crystal; functional; remark; activation barrier from the adsorbed reactant [eV]
the reaction SiCl2(CH3)2* → SiCl(CH3)2* + Cl* on Ru(0001); RPBE//rev-vdW-DF2; the reactant is unbound in this method, so this means little; 0.72
Zn(N(CH₃)₂) dissociation to Zn + N(CH₃)₂ (all species adsorbed on Mo(110)); rev-vdW-DF2; "this method missed its lab check; the saddle has no imaginary mode on a rigid slab; the barrier may be too low, as DFT didn't follow the whole path"; 0.04